Computed values

According to DFT (PBEsol), Rb_Sr (site 2 of 3) in strontium manganese iron oxide (Sr3Mn2FeO9) (P3m1) (1 out of 9) has a mean density of states in a window of roughly ±0.4 eV centred on EF of 0.307 states/eV per atom, a near-EF spin polarization of 25.01 %, a M_tot per cell of 11 μ_B and a largest on-site spin moment of 2.530 μ_B. According to DFT (r2SCAN), O_S (site 3 of 4) in ordered TaW0.5Mo0.5S4 (Imm2) (1 out of 16) has a mean density of states in a window of roughly ±0.4 eV centred on EF of 0.284 states/eV per atom. At the hybrid DFT (HSE06) level, Mn_Cr (site 2 of 2) in chromium titanium tantalum carbide (CrTiTaC3) (Cm) (1 out of 4) (remark: doubtful: the cell isn't fully relaxed) shows a mean density of states in a window of roughly ±0.4 eV centred on EF of 0.129 states/eV per atom, a near-EF spin polarization of 5.80 %, a M_tot per cell of 0.199 μ_B and a largest on-site spin moment of 2.866 μ_B. At the DFT (r2SCAN) level, a neutral O vacancy (site 1 of 3) in Ba3LaTi4O12 (P4/mmm) (40-atom cell) shows a mean density of states in a window of roughly ±0.4 eV centred on EF of 0.281 states/eV per atom. According to hybrid DFT (HSE06), CrMo2CN2 (P-6m2) has a mean density of states in a window of roughly ±0.4 eV centred on EF of 0.466 states/eV per atom. At the DFT (PBEsol) level, Cr_Mo in Hf2MoFe3 intermetallic (R-3m) (1 out of 4) (remark: not the ground state) shows a mean density of states in a window of roughly ±0.4 eV centred on EF of 1.085 states/eV per atom, a near-EF spin polarization of -16.16 %, a M_tot per cell of 6.324 μ_B and a largest on-site spin moment of 0.738 μ_B. According to rMS-RPBEl, Li_Mo in α-MoB2 (1 out of 18) has a mean density of states in a window of roughly ±0.4 eV centred on EF of 0.453 states/eV per atom. According to HSEsol, Ti_Zr in zirconium molybdenum nitride (Zr3Mo3N4) (R32) (1 out of 12) has a mean density of states in a window of roughly ±0.4 eV centred on EF of 0.366 states/eV per atom.